compound & space group & system & method & remark & calculated band gap [eV] \\
\hline
PdNi$_5$(11-20) surface & P-6m2, #187 & 5.1 Å thick film & HISS & - & 0.0 \\
LiScI$_4$ & C2/m, #12 & two-dimensional (2D) nanosheet, 4-layer & sX-LDA & - & 2.3 \\
NiCuAl(001) surface & Cmcm, #63 & 9.5 Å thick film & r2SCAN meta-GGA & - & 0.0 \\
La$_2$PtPd$_2$(001) surface & Immm, #71 & 12.1 Å thick film & vdW-DF3-opt2 & - & 0.0 \\
Y3Sc7 & - & (100) film, about 8 Å thick ({110} on the underlying cubic axes), with Zr for the outermost Sc & DFT (PBEsol) & - & 0.0 \\
LuAgSn & - & (10-10)-cut slab, about 8 Å thick, with copper in place of the outermost silver & r2SCAN meta-GGA & - & 0.0 \\
Fe$_2$Sc$_4$SiGe$_3$ & Cm, #8 & - & HISS & - & 0.0 \\
Bi$_3$InS$_6$(010) surface & P2$_1$/m, #11 & 8.0 Å thick film & HSEsol & - & 2.0 \\
Sc$_6$Si$_2$C & Fm-3m, #225 & - & HSE06 hybrid DFT & - & 0.0 \\
Ta2NbO6 & P42/mnm & (101) surface, 8.6 Å film & DFT-LDA & - & 0.2 \\
Ba2PtAs2 & C2/m & (010) surface, 6.4 Å film & DFT (PBEsol) & - & 0.0 \\
LaY5Bi6 & C2/m & (010) surface, 13.4 Å film & HSE06 hybrid DFT & - & 0.0 \\
(11-20)-oriented KLi2AsBr6 surface & R-3 & 10.0 Å thick film & PBEsol+D3 & - & 2.4 \\
CoZnSn & - & (100) film, about 10 Å thick (on the ordered crystal's own axes), with Fe for the outermost Co & r2SCAN meta-GGA & doubtful & 0.0 \\
Cd$_5$ZnTe$_6$(10-10) surface & P31m, #157 & 13.6 Å thick film & HSEsol & - & 2.1 \\
NaRuPb$_2$O$_6$(001) surface & P2$_1$/c, #14 & 16.1 Å thick film & PBEsol+DMFT & - & 0.0 \\
Ti$_2$NbGe$_2$(100) surface & P4/mbm, #127 & 6.8 Å thick film & BEEF-vdW & - & 0.0 \\
Au2Ag7 & P-62m & - & HSE06 hybrid DFT & - & 0.0 \\
SrMgGe$_3$(001) surface & Cmcm, #63 & 6.1 Å thick film & HSEsol & - & 0.0 \\
BaRuZnP(100) surface & P4/nmm, #129 & 7.9 Å thick film & HSE06 hybrid DFT & - & 0.0 \\
FeCoZn & I4mm, #107 & - & TM & - & 0.0 \\
YAgSTe & C2/m & - & r2SCAN0 & - & 3.1 \\
MgRh$_4$Zn$_3$(11-20) surface & R-3m, #166 & 4.2 Å thick film & HSE06 hybrid DFT & - & 0.0 \\
Ta$_2$MoOs & Fm-3m, #225 & - & revTPSS & - & 0.0 \\